At the r2SCAN level, Sc₆Pd₂In (space group Immm) shows a permittivity at 633 nm (ε1) of -4.8 and a permittivity at 633 nm (ε2) of 18.

At the r2SCAN level, Zr₃Pt₄Zn₂ (space group C2/m) shows a permittivity at 633 nm (ε1) of 0.14 and a permittivity at 633 nm (ε2) of 18.

According to r2SCAN, LaPd₂P₂ (space group I4/mmm) has a permittivity at 633 nm (ε1) of 1.4 and a permittivity at 633 nm (ε2) of 11.

According to r2SCAN, PtSnSb (space group P21/c) has a permittivity at 633 nm (ε1) of 12 and a permittivity at 633 nm (ε2) of 20.

According to r2SCAN, ZnGaAl₆ (space group P4/mmm) has a permittivity at 633 nm (ε1) of -55 and a permittivity at 633 nm (ε2) of 40.

At the r2SCAN level, Fe₂TiGe (space group P4/mmm) shows a permittivity at 633 nm (ε1) of 1.4 and a permittivity at 633 nm (ε2) of 21.

At the r2SCAN level, Ca3Mg3In2 (space group P-62m) shows a permittivity at 633 nm (ε1) of -14 and a permittivity at 633 nm (ε2) of 9.3.

At the r2SCAN level, theta-CuGa₂ (space group P4/mmm) shows a permittivity at 633 nm (ε1) of -4.2 and a permittivity at 633 nm (ε2) of 33.

At the r2SCAN level, HfPd₇Sb₂ (space group I4/mmm) shows a permittivity at 633 nm (ε1) of 0.43 and a permittivity at 633 nm (ε2) of 32.

At the r2SCAN level, TbOsGa₃ (space group Pm3̄m) shows a permittivity at 633 nm (ε1) of 7.9 and a permittivity at 633 nm (ε2) of 22.

At the r2SCAN level, Ca₃ZrRh₄ (space group P4/mmm) shows a permittivity at 633 nm (ε1) of -6.0 and a permittivity at 633 nm (ε2) of 11.

According to r2SCAN, PdPt₃Cu₂ (space group P3̄m1) has a permittivity at 633 nm (ε1) of -15 and a permittivity at 633 nm (ε2) of 19.

At the r2SCAN level, Ni5SnB (space group P4/mmm) shows a permittivity at 633 nm (ε1) of -2.2 and a permittivity at 633 nm (ε2) of 26.

At the r2SCAN level, BaAu₂Ga₆ (space group P4/mmm) shows a permittivity at 633 nm (ε1) of -9.7 and a permittivity at 633 nm (ε2) of 21.

At the r2SCAN level, BaLaAu₂ (space group Pmn2₁) shows a permittivity at 633 nm (ε1) of -5.1 and a permittivity at 633 nm (ε2) of 9.2.

According to r²SCAN+rVV10, CaLa2Sb2 (space group P4/mbm) has a permittivity at 633 nm (ε1) of 8.6 and a permittivity at 633 nm (ε2) of 10.

According to r2SCAN, Y2Mg (space group P4/mmm) has a permittivity at 633 nm (ε1) of 0.25 and a permittivity at 633 nm (ε2) of 14.

At the r2SCAN level, Zr₆Ni₂₀P₁₃ (space group P6̄) shows a permittivity at 633 nm (ε1) of 2.4 and a permittivity at 633 nm (ε2) of 18.

At the r2SCAN level, YbAuAl (space group Pnma) shows a permittivity at 633 nm (ε1) of -5.2 and a permittivity at 633 nm (ε2) of 18.

According to r2SCAN, Sc3PdGe3 (space group C2/m) has a permittivity at 633 nm (ε1) of 6.3 and a permittivity at 633 nm (ε2) of 17.

According to r²SCAN+rVV10, CaIr₄Bi₁₂ (space group Im3̄) has a permittivity at 633 nm (ε1) of 3.4 and a permittivity at 633 nm (ε2) of 32.

According to r2SCAN, PdCu₁₂Au₃ (space group P4/mmm) has a permittivity at 633 nm (ε1) of -12 and a permittivity at 633 nm (ε2) of 11.

According to r2SCAN, TaIr5Al4 (space group P4/mmm) has a permittivity at 633 nm (ε1) of 2.0 and a permittivity at 633 nm (ε2) of 19.

At the r2SCAN level, Ti₂Ir (space group I4/mmm) shows a permittivity at 633 nm (ε1) of 10 and a permittivity at 633 nm (ε2) of 32.